Al4(P2S6)3 (space group C2), (201) surface, ending in 2 S (out of 3 S) over P, 3 S, Al, S (out of 3 S) and P, from the bulk band edges
functional: hybrid DFT (HSE06)
electron affinity: 3.93 eV

Ru3IrO8 (space group #71), dilute Co dopant
functional: DFT (r2SCAN)
remark: it replaces Ru; with a chemical potential of -1.38 eV for the replaced atom
heat of solution from its element: -1.28 eV